[HSE06] VW2NbS8 [Pmm2], neutral S vacancy (Vac_S) (site 3 of 4), 24 atoms per supercell (remark: doubtful): cell spin magnetic moment = 3.833 μ_B
[PBE] TiCoNiSi6 [P3m1]: unit-cell edge length a = 3.691 angstrom, c-axis lattice parameter = 10.86 angstrom
[HSEsol] ordered AlP0.6As0.4 [R3m], (11-20) facet, slab thickness = 3.9 Å: E_vac − E_CBM = 3.6 eV
[PBEsol] L10 PtFe, (110) facet, slab thickness = 5.7 Å: net magnetization = 1.8 μB/atom
[PBE] ordered Sr0.5Ca0.5SnO3 [Fm-3m]: G_VRH = 85.48 GPa, polycrystalline Young's modulus (Hill) = 214.2 GPa, Γ-point frequency of the computational cell's topmost phonon branch = 798.0 1/cm, Poisson's ratio from the Hill-averaged bulk and shear moduli = 0.253, aggregate compressional wave velocity VP = 6.798 km/s, transverse acoustic velocity vT in polycrystalline form = 3.908 km/s
[PBE] TiMoC [P3m1]: average DOS within approximately ±0.4 eV of the Fermi level = 0.594 states/eV per atom
[PBEsol] MgInAlO4 [R3m]: reciprocal of the direction-averaged inverse hole effective mass = 2.507 m_0, G_VRH = 67.33 GPa, polycrystalline Young's modulus (Hill) = 178.1 GPa, elastic tensor component C11 = 255.5 GPa, elastic tensor component C12 = 132.2 GPa
[HSE06@PBE] In2AlPAs2 [Cm], (010) facet, slab thickness = 8.2 Å: VBM depth below vacuum = 5.6 eV
[PBEsol] CoNiCu [P3m1], (11-20) facet, slab thickness = 3.7 Å: vacuum work function = 4.5 eV
[RPBE] InGa2Sb3Te9, two-dimensional structure (remark: doubtful): E_vac − E_CBM = 4.5 eV
[PBE] Cd4HgS5 [Cm], neutral S vacancy (site 2 of 5), 30-atom cell, from the pure elements: E_f = 1.2 eV
[LDA] Ti2HfCN2 [I4/mmm], N-site Se (Se_N), 1/10 substitution: average DOS within approximately ±0.4 eV of the Fermi level = 0.317 states/eV per atom
[PBEsol] AlGa2P3 [I-4m2]: unit-cell edge length a = 3.854 angstrom, c-axis lattice parameter = 16.33 angstrom
[r2SCAN] Cd6TeSSe4 [Cm]: calculated energy band gap = 0.9 eV
[r2SCAN0] rock-salt SrSe [Fm-3m]: calculated energy band gap = 4.1 eV; vs measured: band gap = 3.81 eV (NaCl type, single crystal, 2 K, indirect, X conduction band to Γ valence band)
[PBE] PtAuSn8 [C222], (010) surface, 17.6 Å film: nearest-neighbor distance averaged over all atoms = 2.822 angstrom, vertical distance between the film's topmost and bottommost nuclei = 14.54 angstrom, smallest interatomic separation = 2.767 angstrom